Calculations on Si on Hf's site next to a vacancy of O in HfO2 (Pca21) (charge -3, spin 1/2, on the O site with 3 Hf at a mean 2.10 Å, about C1 symmetry, nucleus: Hf with 7 O at 2.06 to 2.26 Å, 5.48 Å from the atom with the most spin) with PBEsol on HSE06 geometries (remark: the electron may be partly the host's own) yield a net unpaired spin inside the atomic Voronoi polyhedron of 0.010 electrons.